Calculated properties

Calculations on Pca2₁ Hf₀.₅Zr₀.₅O₂ with 6.25% Sr on cation sites, compensated by vacancies on 3.12% of O sites (on a (111) polar-phase template at +2% epitaxial strain, in its own energetically favored orientation, one Hf₁₅Zr₁₅Sr₂O₆₂ quasirandom configuration) with DFT (r2SCAN) (remark: not checked against measurements; the best-oriented polar phase is strongly distorted) yield a relative energy with respect to the ferroelectric Pca2_1 film of 0.3 meV per formula unit.
Calculations on lanthanum-doped HfO₂, monoclinic P21/c polymorph, 6.25% cation-site substitution, 1.56% of O sites vacant as compensation (on a (111) polar-phase template at +1% epitaxial strain, in its own energetically favored orientation, one Hf₃₀La₂O₆₃ quasirandom configuration) with HSE06 on r2SCAN+rVV10 geometries (remark: not checked against measurements) yield a relative energy with respect to the ferroelectric Pca2_1 film of 45.9 meV per formula unit.
Calculations on antipolar orthorhombic (Pbca) ZrO2 with Ga on 12.5% of the cation sites and compensating vacancies on 3.12% of the O sites (clamped to the polar phase's (111) plane at 0% biaxial strain, in its own lowest orientation, one quasi-random Zr28Ga4O62 cell) with r2SCAN+rVV10 (remark: not checked against measurements; the polar phase is strongly distorted) yield a relative energy with respect to the ferroelectric Pca2_1 film of 29.6 meV per formula unit.
Calculations on antipolar orthorhombic (Pbca) Hf₀.₅Zr₀.₅O₂ co-doped with 6.25 cat.% Y and 6.25 cat.% Ta (on a (001) polar-phase template at +2% epitaxial strain, in its own energetically favored orientation, one Hf₁₄Zr₁₄Y₂Ta₂O₆₄ quasirandom configuration) with DFT (LDA) (remark: not checked against measurements) yield a relative energy with respect to the ferroelectric Pca2_1 film of -23.2 meV per formula unit.
Calculations on charge-compensated In-doped tetragonal ZrO₂ (P42/nmc) with In on 6.25% of cation sites and vacancies on 1.56% of O sites (on a (001) polar-phase template at -2% epitaxial strain, in its own energetically favored orientation, one Zr₃₀In₂O₆₃ quasirandom configuration) with HSE06 on r2SCAN+rVV10 geometries (remark: the same calculation in r2SCAN+rVV10 missed its lab check) yield a relative energy with respect to the ferroelectric Pca2_1 film of 8.1 meV per formula unit.
Calculations on lutetium-doped HfO₂, monoclinic P21/c polymorph, 6.25% cation-site substitution, 1.56% of O sites vacant as compensation (on a (111) polar-phase template at 0% epitaxial strain, in its own energetically favored orientation, one Hf₃₀Lu₂O₆₃ quasirandom configuration) with r2SCAN+rVV10 (remark: not checked against measurements; the monoclinic phase is strongly distorted) yield a relative energy with respect to the ferroelectric Pca2_1 film of 49.0 meV per formula unit.
Calculations on lanthanum-doped ZrO₂, monoclinic P21/c polymorph, 6.25% cation-site substitution, 1.56% of O sites vacant as compensation (on a (001) polar-phase template at -1% epitaxial strain, in its own energetically favored orientation, one Zr₃₀La₂O₆₃ quasirandom configuration) with DFT (LDA) (remark: not checked against measurements) yield a relative energy with respect to the ferroelectric Pca2_1 film of -5.4 meV per formula unit.
Calculations on charge-compensated Sc-doped tetragonal ZrO₂ (P42/nmc) with Sc on 12.5% of cation sites and vacancies on 3.12% of O sites (on a (001) polar-phase template at +2% epitaxial strain, in its own energetically favored orientation, one Zr₂₈Sc₄O₆₂ quasirandom configuration) with DFT (r2SCAN) (remark: the same calculation in r2SCAN+rVV10 missed its lab check; the polar phase is strongly distorted; the tetragonal cell is distorted, and is tetragonal only on average) yield a relative energy with respect to the ferroelectric Pca2_1 film of -37.9 meV per formula unit.
Calculations on polar orthorhombic (Pca21) HfO2 with Sr on 6.25% of the cation sites and compensating vacancies on 3.12% of the O sites (clamped to the polar phase's (111) plane at 0% biaxial strain, in its own lowest orientation, one quasi-random Hf30Sr2O62 cell) with DFT (r2SCAN) (remark: not checked against measurements) yield a relative energy with respect to the ferroelectric Pca2_1 film of 0.0 meV per formula unit.
With DFT (PBEsol), we obtain for antipolar orthorhombic (Pbca) Hf0.5Zr0.5O2 with Ca on 6.25% of the cation sites and compensating vacancies on 3.12% of the O sites (clamped to the polar phase's (111) plane at 0% biaxial strain, in its own lowest orientation, one quasi-random Hf15Zr15Ca2O62 cell) (remark: not checked against measurements) a relative energy with respect to the ferroelectric Pca2_1 film of -14.4 meV per formula unit.
Calculations on scandium-doped Hf₀.₅Zr₀.₅O₂, monoclinic P21/c polymorph, 12.5% cation-site substitution, 3.12% of O sites vacant as compensation (on a (001) polar-phase template at +2% epitaxial strain, in its own energetically favored orientation, one Hf₁₄Zr₁₄Sc₄O₆₂ quasirandom configuration) with DFT (LDA) (remark: not checked against measurements) yield a relative energy with respect to the ferroelectric Pca2_1 film of -66.3 meV per formula unit.
With r2SCAN+rVV10, we obtain for antipolar orthorhombic (Pbca) HfO2 with La on 12.5% of the cation sites and compensating vacancies on 3.12% of the O sites (clamped to the polar phase's (111) plane at 0% biaxial strain, in its own lowest orientation, one quasi-random Hf28La4O62 cell) (remark: not checked against measurements) a relative energy with respect to the ferroelectric Pca2_1 film of -3.8 meV per formula unit.
Calculations on charge-compensated Gd-doped tetragonal HfO₂ (P42/nmc) with Gd on 6.25% of cation sites and vacancies on 1.56% of O sites (on a (111) polar-phase template at -3% epitaxial strain, in its own energetically favored orientation, one Hf₃₀Gd₂O₆₃ quasirandom configuration) with r2SCAN+rVV10 (remark: this method missed its lab check; the tetragonal cell is distorted, and is tetragonal only on average) yield a relative energy with respect to the ferroelectric Pca2_1 film of -22.5 meV per formula unit.
Calculations on Pca2₁ HfO₂ with 3.12% Be on cation sites, compensated by vacancies on 1.56% of O sites (on a (111) polar-phase template at +2% epitaxial strain, in its own energetically favored orientation, one Hf₃₁BeO₆₃ quasirandom configuration) with r2SCAN+rVV10 (remark: not checked against measurements) yield a relative energy with respect to the ferroelectric Pca2_1 film of 0.0 meV per formula unit.
With r2SCAN+rVV10, we obtain for polar orthorhombic HfO₂ (Pca2₁) with N on 3.12% of anion sites, charge-compensated by vacancies on 1.56% of O sites (sharing the in-plane lattice of the polar phase's (111) film at +2% biaxial strain, in the orientation where its own energy is lowest, Hf₃₂O₆₁N₂ computational cell) (remark: not checked against measurements) a relative energy with respect to the ferroelectric Pca2_1 film of 0.0 meV per formula unit.
Calculations on monoclinic (P21/c) Hf0.5Zr0.5O2 with Er on 6.25% of the cation sites and compensating vacancies on 1.56% of the O sites (clamped to the polar phase's (111) plane at 0% biaxial strain, in its own lowest orientation, one quasi-random Hf15Zr15Er2O63 cell) with DFT (PBEsol) (remark: not checked against measurements; the monoclinic phase is strongly distorted) yield a relative energy with respect to the ferroelectric Pca2_1 film of 34.9 meV per formula unit.
Calculations on barium-doped Hf₀.₅Zr₀.₅O₂, monoclinic P21/c polymorph, 6.25% cation-site substitution, 3.12% of O sites vacant as compensation (on a (001) polar-phase template at +2% epitaxial strain, in its own energetically favored orientation, one Hf₁₅Zr₁₅Ba₂O₆₂ quasirandom configuration) with DFT (r2SCAN) (remark: not checked against measurements) yield a relative energy with respect to the ferroelectric Pca2_1 film of -39.5 meV per formula unit.